Computed values

SiO<sub>2</sub>(101) (α-cristobalite, 4.9 single silanols/nm²), band of the Si-O stretch of O bonded to La and Si (mixed with the antisymmetric Si-O stretch of O bonded to La and two Si; one mode per cell) at the reacting site before the step La-O-H* + Hf(NMe2)4 → La-O-Hf(NMe2)3* + HNMe2 (earlier: LaCp3 binds at O-H and loses Cp as CpH, then H2O replaces the grafted group's Cp with OH, releasing CpH (twice)), cell area 1.6 nm² | rev-vdW-DF2 (remark: other bonds also changed, which the equation doesn't show) | average length of the bonds undergoing the stretching vibration: 1.601 Å
bare monoclinic HfO2(-111), band of the Hf-Cl stretch of Cl bonded to Hf (one mode per cell) at the reacting site after the step MoCl5 → MoCl4* + Cl*, 1.3 nm² cell | r²SCAN+rVV10 (remark: the product may have lower forms) | average length of the bonds undergoing the stretching vibration: 2.397 Å | Cartesian harmonic force constant k coupling the two atoms along their bond: 10.0 eV/Å²
hydroxylated α-Al2O3(1-102), with 4.1 terminal OH and 4.1 bridging OH per nm², band of the antisymmetric C-H stretch of CH3 bonded to Si (6 modes per cell) at the reacting site after the step O-H* + SiMe3(NMe2) → O-SiMe3* + HNMe2, 1.2 nm² cell | rev-vdW-DF2 (remark: the product may have lower forms) | average length of the bonds undergoing the stretching vibration: 1.104 Å
InGaZnO<sub>4</sub> (amorphous, surface OH: 6.9 nm⁻²), band of the antisymmetric Si-C stretch of CH3 bonded to Si (mixed with the rock of CH3 bonded to Si; skeletal bend at Si bonded to two C, N and O; one mode per cell) at the reacting site before the step O-H* + O-SiMe2(NMe2)* → (O)2SiMe2* + HNMe2 (earlier: SiMe2(NMe2)2 binds at O-H and loses NMe2 as HNMe2), cell area 1.2 nm² | rev-vdW-DF2 (remark: one small patch, and a learned potential made the glass) | average length of the bonds undergoing the stretching vibration: 1.867 Å
bare Ru(0001), band of the C-O stretch of CO bonded to W (mixed with the C-O stretch of CO bonded to Ru; the lower in wavenumber of 2 such; one mode per cell) at the reacting site after the step W(CO)5* → W(CO)4* + CO* (earlier: W(CO)6 dissociates at its bond to CO), 1.0 nm² cell | PBEsol (remark: the product may have lower forms) | average length of the bonds undergoing the stretching vibration: 1.154 Å
amorphous Si3N4 with 4.3 NH2 and 4.3 NH per nm², band of the antisymmetric N-H stretch of NH2 bonded to Si (the higher in wavenumber of 2 such; one mode per cell) at the reacting site before the step N-H* + SiMe3(NMe2) → N-SiMe3* + HNMe2, 1.2 nm² cell | PBEsol (remark: one small patch, and a learned potential made the glass) | average length of the bonds undergoing the stretching vibration: 1.022 Å
OH/H-terminated Si(100)-(2×1) (one of each per dimer, all OH on the same side of the dimer row), band of the O-H stretch of OH bonded to Si (one mode per cell) at the reacting site after the step O-H* + O-MoO2Cl* → (O)2MoO2* + HCl (earlier: MoO2Cl2 binds at O-H and loses Cl as HCl), cell area 1.2 nm² | r²SCAN+rVV10 (remark: the product may have lower forms) | average length of the bonds undergoing the stretching vibration: 0.962 Å | Cartesian harmonic force constant k coupling the two atoms along their bond: 49.5 eV/Å²